First-principles data

crystal; space group; case; method; remark; result
Hf1 Te10 Ti4; P3̄m1, No. 164; v_{Ti}⁰ (site 1 of 2), 45-atom supercell; r2SCAN+D3(BJ); -; "average outward movement of the atoms coordinating the defect site -0.100 Å; max. displacement of host atoms 0.166 Å"
As1 Ca1 H1 Mn1; P4/nmm, No. 129; -; mBEEF; doubtful: it includes the strain energy of another functional's geometry; formation energy -0.63 eV atom⁻¹
Li2CoGeS4; Pc; -; LDA; -; theoretical ε(lowest unoccupied) − ε(highest occupied) 0.120 eV
Ga6 Sr1; P4/nbm, No. 125; -; GGA-PBEsol; without LO-TO splitting; ω_max(Γ) 247 cm^-1
Y2Au2Bi; P4/mbm; (100) surface, 11.8 Å film; HSE06; doubtful: it includes the strain energy of another functional's geometry; surface energy σ 1.07 J m-2
Mg1 Sn1 Zr6; P6̄m2, No. 187; Snᵢ⁰, 24-atom supercell; GGA-PBEsol; -; average DOS within approximately ±0.4 eV of the Fermi level 1.015 states/eV per atom
SrS3; Aea2; (100) surface, 13.5 Å film; GGA-PBEsol; -; surface energy σ 0.32 J m-2
Ba1 In2 Ir1; Cmcm, No. 63; (0 0 1) slab, 8.1 Å slab; HSE03+SOC; -; E_vac − EF 3.44 eV
YCoAl2; Cmcm; (001) surface, 14.0 Å film; GGA-PBEsol; -; surface energy σ 1.76 J m-2
Hf3 S9 Te1 Zr2; Cm, No. 8; two-dimensional (2D) nanosheet, 2L; r2SCAN+D3(BJ); -; energy of cleavage 0.32 J m-2
Ga1 In3 P2 Sb2; R3m, No. 160; (112̄0) slab, 4.3 Å slab; PET-MAD-S 1.6 (machine-learned potential); -; surface energy σ 0.46 J m-2
Au1 Ga2 La1; R3̄m, No. 166; v_{La}⁰, 32-atom supercell, elemental reference states; GGA-PBEsol; -; energy of formation 3.62 eV